Task: estimate the r2SCAN+rVV10 result for Th3La2 in #166.
Answer: E_f 0.03 eV atom⁻¹

Task: estimate the r2SCAN+rVV10 result for Sn2OS3 in P21/m.
Answer: E_f -0.79 eV atom⁻¹

Q: What does r²SCAN give for Ga2Au2SiO4 in #164?
A: The net magnetic moment μ is 0.00 μ_B/atom.

Q: What does r²SCAN give for Ti2ZnBaN4 in #166?
A: The V/N is 11.7 Å^3/atom.